Simulation summary

r2SCAN run on D022 Pd₃In, started as I4/mmm (form 2) finished: volume per atom = 16.0 Å3/atom
PBEsol run on Ni2AsSb (P-6m2), at 2 GPa finished: length of lattice vector a = 3.745 angstrom, c lattice constant = 5.002 angstrom, ρ = 8.584 g/cm3, mean nearest-neighbour (NN) spacing = 2.445 angstrom, shortest Ni–X distance (X in the first shell) = 2.391 angstrom, largest Ni–ligand distance in the first coordination shell = 2.611 angstrom
PBE run on calcium magnesium zinc nitride CaMgZnN₂ (P2/c) finished: lowest zone-center optical phonon frequency (negative if imaginary) = 91.12 cm-1
PET-OMAD-S (machine-learned potential) run on potassium magnesium arsenide KMgAs (P4/nmm) (remark: without LO-TO splitting) finished: highest phonon wavenumber at q = 0 (without LO–TO splitting) = 292 cm-1
PBE+SOC run on LiTaRu₂ intermetallic (Fm3̄m) finished: computed band gap Eg = 0.00 eV
PET-OMat-S (machine-learned potential) run on zirconium tungsten silicide Zr₃W₂Si₃ (P6₃/mcm) finished: Voigt–Reuss–Hill shear modulus = 88.24 GPa, VRH Young's modulus = 225.5 GPa, single-crystal elastic constant C11 = 306.4 GPa, single-crystal elastic constant C12 = 132.1 GPa, single-crystal elastic constant C13 = 65.04 GPa, single-crystal elastic constant C33 = 384.1 GPa
PET-OMat-S (machine-learned potential) run on CrB-type SrSi finished: lowest zone-center optical phonon frequency (negative if imaginary) = 105.0 cm-1
PET-OMat-S (machine-learned potential) run on BaBi₂Pb intermetallic (P4/mmm) finished: Voigt–Reuss–Hill shear modulus = 10.56 GPa, VRH Young's modulus = 28.89 GPa, single-crystal elastic constant C11 = 43.27 GPa, single-crystal elastic constant C12 = 27.70 GPa, single-crystal elastic constant C13 = 35.36 GPa, single-crystal elastic constant C33 = 54.03 GPa